Li3Ca2MgAs3 [R3m, no. 160]
functional: at 0 K, r²SCAN+rVV10
max. clamped EO coefficient rij: 3.49 pm/V
constant-strain EO figure of merit n³r in the most favorable direction: 81.4 pm/V
highest ratio of constant-strain n³r to relative permittivity along the field: 3.70 pm/V

RbPbF3 [R3c]
functional: at 0 K, r²SCAN
max. clamped EO coefficient rij: 9.79 pm/V
constant-strain EO figure of merit n³r in the most favorable direction: 42.0 pm/V
highest ratio of constant-strain n³r to relative permittivity along the field: 3.54 pm/V

AgWO3(OH)·H2O [P21, no. 4]
functional: at 0 K, r²SCAN+rVV10
max. clamped EO coefficient rij: 22.85 pm/V
constant-strain EO figure of merit n³r in the most favorable direction: 214.8 pm/V
highest ratio of constant-strain n³r to relative permittivity along the field: 7.38 pm/V

Be2B2O5 [I-42m, no. 121]
functional: at 0 K, r²SCAN
max. clamped EO coefficient rij: 0.69 pm/V
constant-strain EO figure of merit n³r in the most favorable direction: 2.5 pm/V
highest ratio of constant-strain n³r to relative permittivity along the field: 0.49 pm/V

Si2TeS3 [C2, no. 5]
functional: at 0 K, r²SCAN
max. clamped EO coefficient rij: 4.64 pm/V
constant-strain EO figure of merit n³r in the most favorable direction: 62.4 pm/V
highest ratio of constant-strain n³r to relative permittivity along the field: 7.57 pm/V

elpasolite-type (NH4)2NaGaF6
functional: at 0 K, the Pockels tensor
max. clamped EO coefficient rij: 0.00 pm/V
highest ratio of constant-strain n³r to relative permittivity along the field: 0.00 pm/V
constant-strain EO figure of merit n³r in the most favorable direction: 0.0 pm/V

chalcopyrite cadmium silicon diarsenide [I-42d, no. 122]
functional: at 0 K, r²SCAN
max. clamped EO coefficient rij: 4.28 pm/V
n³r^S/ε in the optimum orientation (ε ∥ applied field): 11.95 pm/V
maximum n³r (clamped): 165.3 pm/V

CsI3Br3 [P1]
functional: at 0 K, r²SCAN+rVV10
max. clamped EO coefficient rij: 15.04 pm/V
constant-strain EO figure of merit n³r in the most favorable direction: 141.4 pm/V
highest ratio of constant-strain n³r to relative permittivity along the field: 12.39 pm/V

SbAs (antimony arsenide) [P63mc, no. 186]
functional: at 0 K, r²SCAN+rVV10
max. clamped EO coefficient rij: 4.89 pm/V
maximum n³r (clamped): 45.1 pm/V
n³r^S/ε in the optimum orientation (ε ∥ applied field): 10.25 pm/V

NaLaGeSe4 [Ama2]
functional: at 0 K, r²SCAN
max. clamped EO coefficient rij: 7.61 pm/V
maximum n³r (clamped): 122.8 pm/V
highest ratio of constant-strain n³r to relative permittivity along the field: 9.33 pm/V

Li6Ca5In4Cl20 [P-3, no. 147]
functional: at 0 K, the Pockels tensor
max. clamped EO coefficient rij: 0.00 pm/V
n³r^S/ε in the optimum orientation (ε ∥ applied field): 0.00 pm/V
maximum n³r (clamped): 0.00 pm/V

PbBeGeO4 [Cc, no. 9]
functional: at 0 K, PBEsol
max. clamped EO coefficient rij: 9.55 pm/V
maximum n³r (clamped): 81.3 pm/V
highest ratio of constant-strain n³r to relative permittivity along the field: 3.67 pm/V